{"compound": "Zr₄BN₂(130)", "space_group": "Cmcm", "method": "DFT-r2SCAN", "surface energy σ [J m⁻²]": 1.89}
{"compound": "Sc₂Au₂InSn", "space_group": "P-4m2", "method": "DFT-r2SCAN", "total magnetic moment per atom [Bohr magnetons per atom]": 0.00}
{"compound": "SrRhGe₃(131)", "space_group": "Cmmm", "method": "RPBE", "Ead of H using RPBE [eV]": -0.16}
{"compound": "Ca₂TeSe", "space_group": "P-6m2", "method": "r2SCAN+rVV10", "mean atomic volume [Å³/atom]": 29.1}
{"compound": "W₂Co₃Ge", "space_group": "P6₃/mmc", "method": "DFT-PBEsol", "modulus of rigidity [GPa]": 151, "modulus of elasticity in tension [GPa]": 388}
{"compound": "CsSb", "space_group": "P212121", "method": "r2SCAN+rVV10", "density ρ [g cm⁻³]": 4.56, "decomposition energy (negative if stable) [meV/atom]": -36, "cohesive energy (E_coh) [eV atom⁻¹]": 2.40, "experiment": "density 4.58 g/cm³ (X-ray)"}
{"compound": "Al₃BC₃", "space_group": "R3c", "method": "DFT-r2SCAN", "modulus of rigidity [GPa]": 126, "modulus of elasticity in tension [GPa]": 306, "experiment": "Al3BC3 (phase not stated): shear modulus 64 GPa (ceramic), Young's modulus 163 GPa (ceramic)"}
{"compound": "ThAgPO", "space_group": "P4/nmm", "system": "elements: metals", "method": "DFT-r2SCAN", "minimum anti-site pair energy [eV]": 5.91}
{"compound": "Cr₂Be₃Si(210)", "space_group": "P4₃32", "method": "DFT-r2SCAN", "surface energy σ [J m⁻²]": 2.44}
{"compound": "LiBaCaNbO5", "space_group": "P4/nmm", "method": "DFT-HSE06", "computed bandgap [eV]": 4.45}
{"compound": "potassium digermanate", "space_group": "P2₁/c", "method": "DFT-HSE06", "mean atomic volume [Å³/atom]": 17.9}
{"compound": "GaAl₃Sb₄", "space_group": "I-42m", "method": "DFT-r2SCAN", "computed bandgap [eV]": 1.12}
{"compound": "Rb3Sr2NbO6", "space_group": "C2/m", "method": "r2SCAN+U ΔSCF, scaled to measurement", "estimated lowest 4f→5d absorption energy of Ce³⁺ [eV]": 2.23}
{"compound": "LiPr2BN2Te2", "space_group": "C2", "method": "r2SCAN+rVV10", "mean atomic volume [Å³/atom]": 22.1}
{"compound": "CuGaGeTe₄", "space_group": "I-4", "method": "r2SCAN+rVV10", "total magnetic moment per atom [Bohr magnetons per atom]": 0.00}
{"compound": "Y₁₇Zr₂N₂₁", "space_group": "C2/m", "method": "DFT-r2SCAN", "mean atomic volume [Å³/atom]": 14.1}
{"compound": "W₄B₃(20-1)", "space_group": "C2/m", "method": "DFT-r2SCAN", "work function [eV]": 4.65}
{"compound": "MgV₂F₁₂", "space_group": "P2₁", "method": "r2SCAN+U+rVV10", "exfoliation energy (E_exf) [meV Å⁻²]": 13.2}
{"compound": "Ni₅B₃", "space_group": "I4/mcm", "method": "DFT-r2SCAN", "K0 [GPa]": 271}
{"compound": "Ba₅NiBi₃", "space_group": "P6₃/mcm", "method": "DFT-r2SCAN", "density ρ [g cm⁻³]": 6.22, "cohesive energy (E_coh) [eV atom⁻¹]": 3.25, "density of states at the Fermi energy [per eV per atom]": 0.152}
{"compound": "CdIn₃₀TcSe₄₀S₈", "space_group": "P1", "method": "r2SCAN+rVV10", "ΔHf [eV atom⁻¹]": -0.61}
{"compound": "KLiSn₂", "space_group": "I4₁/acd", "method": "DFT (LDA)", "computed Eg^dir [eV]": 0.69}
{"compound": "La2NiBi", "space_group": "Pnma", "system": "(101) surface", "method": "RPBE", "remark": "on (101), C next to La, H to La and Ni", "Ea(CH₄(g) dissociative adsorption, RPBE) [eV]": 1.08, "RPBE energy of the CH₄ dissociation transition state relative to the gas-phase molecule and clean surface [eV]": 1.08, "RPBE energy of CH₄ fragments coadsorbed on neighboring sites [eV]": -0.42}
{"compound": "BiSb₄Te₂", "space_group": "C2/m", "method": "r2SCAN+D4", "K0 [GPa]": 39}
{"compound": "Fe₂Ti₃O₈", "space_group": "P4₃2₁2", "method": "r2SCAN+U", "K0 [GPa]": 132}
{"compound": "HfTi₁₄Sn₄TcO₄₀", "space_group": "P-1", "method": "DFT-r2SCAN", "mean atomic volume [Å³/atom]": 10.9}
{"compound": "MgP₂H₄", "space_group": "I-42d", "method": "DFT-HSE06", "computed bandgap [eV]": 4.35}
{"compound": "Y₇Cu₁₆ZnO₃₂", "space_group": "P1", "method": "DFT-HSE06", "computed bandgap [eV]": 1.51}
{"compound": "ScHfN₂", "space_group": "R-3m", "method": "DFT-r2SCAN", "mean atomic volume [Å³/atom]": 11.5}
{"compound": "Rb₁₁Na₆MoBi₅Cl", "space_group": "P31m", "method": "r2SCAN+rVV10", "density ρ [g cm⁻³]": 3.59, "decomposition energy (negative if stable) [meV/atom]": 248, "cohesive energy (E_coh) [eV atom⁻¹]": 1.86}
{"compound": "La₄Si₄O₅N₆", "space_group": "P2₁3", "method": "DFT-r2SCAN", "ΔHf [eV atom⁻¹]": -2.23}
{"compound": "BaAlGeN₃", "space_group": "Pmc2₁", "method": "DFT-HSE06", "mean atomic volume [Å³/atom]": 13.6}